First-principles data

We ran transition-state theory on r²SCAN+rVV10 on the reaction [C6H5O]* + Ru(tmm)(CO)3 → [C6H5O]Ru(tmm)(CO)2* + CO (Ru(tmm)(CO)3 = tricarbonyl(trimethylenemethane)ruthenium) at a full inhibitor layer of phenol (bound by phenol → C6H5O* + ½ H2; 5.6 per nm²), less one molecule per cell, on clean TiN(100) (1.78 nm² supercell, gas pressure 10 Pa) (remark: not checked against measurements; from a constrained structure, not a true saddle; the final products' energy is unknown; with estimated vibrations) and found that its log10(r_net / s⁻¹) per site at 150 °C, competing reactions neglected is -80.6, its log10(r_net / s⁻¹) per site at 250 °C, competing reactions neglected is -65.6 and its log10(r_net / s⁻¹) per site at 350 °C, competing reactions neglected is -55.5.
When the reaction [C4H9S]* + AlCl3 → Cl* + [C4H9S]AlCl2* at a full inhibitor layer of butanethiol (bound by BuSH → C4H9S* + ½ H2; 6.1 per nm²), less one molecule per cell, on clean W(110) surface (1.48 nm² supercell, gas pressure 10 Pa) is calculated with transition-state theory on rev-vdW-DF2//r²SCAN+rVV10 (remark: not checked against measurements; from a constrained structure, not a true saddle; other bonds change too; the reference layer relaxed to a lower form; the top may be a constrained point on the way into the layer; with estimated vibrations), the log10(r_net / s⁻¹) per site at 150 °C, competing reactions neglected is -3.2, the log10(r_net / s⁻¹) per site at 250 °C, competing reactions neglected is -2.6 and the log10(r_net / s⁻¹) per site at 350 °C, competing reactions neglected is -2.5.
We ran rev-vdW-DF2//r²SCAN+rVV10 on the reaction Hf(NMe2)4 → C8H23HfN4* + H* (by C-H scission; Hf(NMe2)4 = tetrakis(dimethylamido)hafnium) on Ru(0001), with a full layer of H in fcc hollows (1.01 nm² cell) (remark: not checked against measurements) and found that its reaction energy to the adsorbed products, relative to the separated reactants is -0.21 eV.
We ran rev-vdW-DF2//r²SCAN+rVV10 on the reaction Hf(NMe2)4 → HfC8H24N4(H)* (in which the surface's O-H bond parts, with what it took from the surface in brackets; Hf(NMe2)4 = tetrakis(dimethylamido)hafnium) on aminated (001) facet of monoclinic HfO2 with bridge sites occupied by NH2 at 3.8 groups/nm² and OH at 3.8 groups/nm² (cell footprint 1.06 nm²) (remark: not checked against measurements; the slab has a lower form) and found that its energy of the adsorbed products relative to the separated reactants, with surface annealing is -1.56 eV.
We ran transition-state theory on r²SCAN+rVV10 on the reaction [C6H6N]* + HfCp2Me2 → Me* + [C6H6N]Hf(C5H5)2Me (HfCp2Me2 = bis(cyclopentadienyl)dimethylhafnium) at a full inhibitor layer of aniline (bound by aniline → C6H6N* + ½ H2; 5.4 per nm²), less one molecule per cell, on clean Cu(111) surface (1.48 nm² supercell, gas pressure 10 Pa) (remark: not checked against measurements; a surface atom is drawn up, over an unknown barrier; an inhibitor lifts off the surface, over an unknown barrier; from a constrained structure, not a true saddle; with estimated vibrations) and found that its log10(r_net / s⁻¹) per site at 150 °C, competing reactions neglected is -16.9, its log10(r_net / s⁻¹) per site at 250 °C, competing reactions neglected is -13.7 and its log10(r_net / s⁻¹) per site at 350 °C, competing reactions neglected is -11.8.
When the reaction [C4H9S]* + MoO2Br2 → Br* + [C4H9S]MoO2Br* at a full inhibitor layer of butanethiol (bound by BuSH → C4H9S* + ½ H2; 5.9 per nm²) on clean Mo(110) surface (cell footprint 1.54 nm²) is calculated with rev-vdW-DF2//r²SCAN+rVV10 (remark: not checked against measurements; the top may be a constrained point on the way into the layer), the transition-state energy referenced to the reactants at infinite separation is 1.47 eV.
When the reaction HfCl4 → HfCl4 (which only trades Cl with the surface, and is left with no bond to it) on β-Si3N4(0001) terminated with 6.0 Cl/nm² and 6.0 NH/nm² (cell footprint 1.50 nm²) is calculated with r²SCAN+rVV10, the atoms-in-molecules (AIM) charge of the reacting Si atom at the transition state is 3.01 e and the atoms-in-molecules (AIM) charge of the reacting Hf atom at the transition state is 2.43 e.
We ran HSE06-D3(BJ)//r²SCAN+rVV10 on the reaction Si-H* + MoCl5 → Si-Cl* + MoHCl4 at a full inhibitor layer of (dimethylamino)trimethylsilane (bound by SiMe3(NMe2) + H* → SiC3H9* + C2H7N; 3.4 per nm²) on silicon (100)-(2×1) surface in which every dimer carries one OH group and one hydrogen atom (OH always on the same side of the row) (cell footprint 1.18 nm²) (remark: not checked against measurements; from a constrained structure, not a true saddle) and found that its transition-state energy referenced to the reactants at infinite separation is 2.91 eV and its shift of the transition-state energy by the inhibitor, inhibited less uninhibited surface, each at its best site is 3.44 eV.
We ran transition-state theory on rev-vdW-DF2//r²SCAN+rVV10 on the reaction [C2H3O2]* + MoCl5 → Cl* + [C2H3O2]MoCl4 at a full inhibitor layer of acetic acid (bound by AcOH + OH* → C2H3O2* + H2O; 3.4 per nm²), less one molecule per cell, on amorphous WO3 with 4.1 OH per nm² (a model of tungsten's native oxide) (1.46 nm² cell, gas at 10 Pa) (remark: not checked against measurements; from a constrained structure, not a true saddle; one patch of a glass that a learned potential made; with estimated vibrations) and found that its log10(r_net / s⁻¹) per site at 250 °C, competing reactions neglected is -4.3, its log10(r_net / s⁻¹) per site at 400 °C, competing reactions neglected is -3.5 and its log10(r_net / s⁻¹) per site at 550 °C, competing reactions neglected is -2.9.
When the reaction O-H* + Ru(tmm)(CO)3 → O-Ru(CO)3(tmm·H)* (Ru(tmm)(CO)3 = tricarbonyl(trimethylenemethane)ruthenium) at a full inhibitor layer of phenol (bound by phenol + OH* → C6H5O* + H2O; 4.1 per nm²), less one molecule per cell, on amorphous SiO2 with 4.1 OH per nm² (1.45 nm² cell) is calculated with optB88-vdW//r²SCAN+rVV10 (remark: not checked against measurements; from a constrained structure, not a true saddle; one patch of a glass that a learned potential made; the slab has a lower form), the transition-state energy referenced to the reactants at infinite separation is 1.07 eV, the surface reaction barrier starting from the adsorbed state is 1.88 eV and the shift of the transition-state energy by the inhibitor, inhibited less uninhibited surface, each at its best site is 1.17 eV.
When the reaction O-H* + Hf(NMe2)4 → O-Hf(NMe2)3* + HNMe2 (Hf(NMe2)4 = tetrakis(dimethylamido)hafnium) at a full inhibitor layer of (dimethylamino)trimethylsilane (bound by SiMe3(NMe2) + H* → SiC3H9* + C2H7N; 2.8 per nm²) on OH-terminated wurtzite ZnO(0001) with a bridging hydroxyl density of 5.6 nm⁻² (1.44 nm² supercell, gas pressure 10 Pa) is calculated with transition-state theory on optB88-vdW//r²SCAN+rVV10 (remark: not checked against measurements; the polar slab has an unscreened field; with estimated vibrations), the log10[k(250 °C)/s⁻¹] for the adsorbed precursor state reacting is -22.8.
We ran r²SCAN+rVV10 on bis(ethylcyclopentadienyl)ruthenium adsorbed on a full inhibitor layer of butanethiol (bound by BuSH + OH* → C4H9S* + H2O; 3.8 per nm²) on disordered RuO2 layer on Ru(0001), with 3.8 OH per nm² (a model of ruthenium's native oxide) (1.57 nm² cell) (remark: not checked against measurements; one patch of a glass that a learned potential made) and found that its molecular adsorption energy, E(surface + molecule) − E(surface) − E(molecule) is -0.73 eV.
When H2 adsorbed on AlN(0001), with NH2 on three in four of the top Al atoms and NH3 on the rest, carrying the product of N-H* + MoOCl4 → N-MoOCl3* + HCl (1.00 nm² cell) is calculated with HSE06-D3(BJ)//r²SCAN+rVV10 (remark: not checked against measurements; the polar slab has an unscreened field; the precursor's own reaction is doubtful), the molecular adsorption energy, E(surface + molecule) − E(surface) − E(molecule) is -0.12 eV.
We ran optB88-vdW//r²SCAN+rVV10 on the reaction MoO2Cl2 → MoO2Cl* + Cl* at a full inhibitor layer of butanethiol (bound by BuSH → C4H9S* + ½ H2; 7.0 per nm²) on clean Rh(111) surface (cell footprint 0.99 nm²) (remark: not checked against measurements; an inhibitor lifts off the surface, over an unknown barrier; an unconfirmed saddle; includes a rearrangement of the surface; its electronic state is in doubt; r2SCAN+rVV10's magnetism here may be an artefact; the inhibitors move aside, over an unknown barrier) and found that its transition-state energy referenced to the reactants at infinite separation is 0.83 eV and its surface reaction barrier starting from the adsorbed state is 1.40 eV.
When the reaction [C5H14NSi]* + Ru(tmm)(CO)3 → [C5H14NSi]Ru(tmm)(CO)2* + CO (Ru(tmm)(CO)3 = tricarbonyl(trimethylenemethane)ruthenium) at a full inhibitor layer of (dimethylamino)trimethylsilane (bound by SiMe3(NMe2) → SiC5H14N* + H*; 2.7 per nm²) on bare Si-Co-Si-terminated CoSi2(111) surface (1.10 nm² supercell, gas pressure 10 Pa) is calculated with transition-state theory on rev-vdW-DF2//r²SCAN+rVV10 (remark: not checked against measurements; from a constrained structure, not a true saddle; the final products' energy is unknown; with estimated vibrations), the log10(r_net / s⁻¹) per site at 150 °C, competing reactions neglected is -41.5, the log10(r_net / s⁻¹) per site at 250 °C, competing reactions neglected is -34.1 and the log10(r_net / s⁻¹) per site at 350 °C, competing reactions neglected is -29.1.
When the reaction C4H7O* + H2O → butanal + OH* at a full inhibitor layer of butanal (bound by butanal → C4H7O* + ½ H2; 6.1 per nm²) on clean Co(0001) surface (cell footprint 1.47 nm²) is calculated with rev-vdW-DF2//r²SCAN+rVV10 (remark: r2SCAN+rVV10 missed its lab check on layers' densities and losses; other bonds change too), the reaction energy from the separated reactants to the separated products is 0.88 eV and the reaction energy for desorption of the gaseous product is 0.06 eV.
We ran transition-state theory on optB88-vdW//r²SCAN+rVV10 on MoO2Cl2 adsorbed on a full inhibitor layer of butylphosphonic acid (bound by BuPO3H2 → PC4H10O3* + H*; 3.8 per nm²), less one molecule per cell, on bare C54-TiSi2(001) (1.57 nm² cell) (remark: not checked against measurements; the slab has a lower form; with estimated vibrations) and found that its Arrhenius desorption activation energy of the intact molecule at 400 °C is 1.45 eV, its log10 of the rate constant for non-dissociative desorption in s⁻¹ at 250 °C is 3.9, its log10 of the rate constant for non-dissociative desorption in s⁻¹ at 400 °C is 7.1 and its log10 of the rate constant for non-dissociative desorption in s⁻¹ at 550 °C is 9.0.